[Mn(C₂H₂N₃)(H₂O)₅]⁺(aq), octahedral, sextet, ligand bound by 1 ring N; ligand, in any protonation state: 1,2,4-triazole
functional: B3LYP-D4/C-PCM with 12 explicit outer waters
mean bond length from Mn to the ligand's ring N: 2.188 Å
mean bond length from Mn to water: 2.253 Å
number of hydrogen bonds donated to the outer waters: 9
number of hydrogen bonds accepted from the outer waters: 5

aqueous-phase [Mn(C₂H₃N₃)(H₂O)₅]2+, octahedral, sextet, ligand bound by 1 ring N, protonated at ring N; ligand, in any protonation state: 1,2,4-triazole
functional: B3LYP-D4/C-PCM with 12 explicit outer waters
mean bond length from Mn to the ligand's ring N: 2.246 Å
mean bond length from Mn to water: 2.236 Å
number of hydrogen bonds donated to the outer waters: 10
number of hydrogen bonds accepted from the outer waters: 4

[Mn(CH₂N₅)(H₂O)₅]⁺(aq), octahedral, sextet, ligand bound by 1 ring N; ligand, in any protonation state: 5-aminotetrazolate
functional: B3LYP-D4/C-PCM with 12 explicit outer waters
mean bond length from Mn to the ligand's ring N: 2.265 Å
mean bond length from Mn to water: 2.230 Å
number of hydrogen bonds donated to the outer waters: 9
number of hydrogen bonds accepted from the outer waters: 7

aqueous [Mn(C6H5N3)(H2O)5]²⁺, octahedral, sextet, ligand bound by 1 ring N, protonated at ring N; ligand, in any protonation state: benzotriazole
functional: B3LYP-D4/C-PCM with 12 explicit outer waters
mean bond length from Mn to the ligand's ring N: 2.258 Å
mean bond length from Mn to water: 2.237 Å
number of hydrogen bonds donated to the outer waters: 11
number of hydrogen bonds accepted from the outer waters: 5